With r2SCAN ΔSCF on r2SCAN+rVV10 geometries, we obtain for an F atom (bonded to Al of the surface) of reacted HF (split into F (on Al) and H (on O)) on pristine α-Al$_{2}$O$_{3}$(0001) (surface coverage 0.73 nm⁻²) (remark: its lab check passed, but had no case like this; other products may be lower) a F 1s binding energy (referenced to the vacuum level of the adsorbate-free surface, calibrated to one measured line) of 689.57 eV. With r2SCAN ΔSCF on r2SCAN+rVV10 geometries, we obtain for an F atom (bonded to Si, and to Si of the surface) of intact adsorbed SiMe3F on bare Si(100), with buckled dimers (p(2×2)) (coverage 0.85 per nm²) (remark: its lab check passed, but had no case like this; at best metastable, as a reacted form is lower) a F 1s binding energy (referenced to the vacuum level of the adsorbate-free surface, calibrated to one measured line) of 692.51 eV. Calculations on an F atom (bonded to B, and to Al of the surface) of intact adsorbed BF3 on bare RuAl(110) surface (surface coverage 1.00 nm⁻²) with r2SCAN ΔSCF on r2SCAN+rVV10 geometries (remark: its lab check passed, but had no case like this) yield a F 1s binding energy (referenced to the Fermi level, calibrated to one measured line) of 685.88 eV. With PBEsol ΔSCF on r2SCAN+rVV10 geometries, we obtain for an F atom (in F2N; bonded to N; one of 2 alike) of reacted NF3 (split into CH3F2N (with CH3 from the slab, with no bond to the surface) and F (on Si)) on amorphous SiO2 with 4.1 Si-CH3 per nm² (coverage 0.69 per nm²) (remark: its lab check passed, but had no case like this; one small patch, and a learned potential made the glass; other products may be lower) a F 1s binding energy (referenced to the vacuum level of the adsorbate-free surface, calibrated to one measured line) of 692.48 eV.